Q: What does PBEsol give for Au at the fcc Cu Σ17(410)[001] symmetric tilt grain boundary (1 solute atom per 0.79 nm²) (remark: the same calculation in r2SCAN missed its lab check)?
A: The segregation energy from a substitutional site in bulk Cu (negative if bound) (most stable site) is -0.74 eV.

Q: What does r2SCAN give for interfacial Hf in the Cu(111)/N-TaN(0001) coincidence interface (N-terminated TaN, WC structure type) (on the most loosely packed Cu site, 0.66 nm²/solute, 4:3 matched surface cells, rotated 30°, TaN strained by -0.6%/-0.6%) (remark: not checked against measurements; an idealized interface, with no sites tried inside the TaN; may depend strongly on the coverage; the two sides sheared, so it depends on the coverage)?
A: The segregation energy from a substitutional site in bulk Cu (negative if bound) is 0.07 eV.

Task: estimate the r2SCAN result for Zn at the coincidence-site interface formed by Cu(111) and 3C-SiC(-1-1-1) with C termination (on the most loosely packed Cu site, 0.72 nm²/solute, 13:9 matched surface cells, rotated 13.9°, SiC strained by -1.4%/-1.4%) (remark: not checked against measurements; an idealized interface, with no sites tried inside the SiC).
Answer: segregation energy from a substitutional site in bulk Cu (negative if bound) -0.02 eV